Simulation summary

When tetragonal HfRhSr in P4/nmm is calculated with DFT-r2SCAN, the optical absorption per unit volume of a small spherical particle in water between 400 and 700 nm is 19 μm²/μm³ and the optical absorption per unit volume of a small spherical particle in water between 700 and 1350 nm is 6.0 μm²/μm³.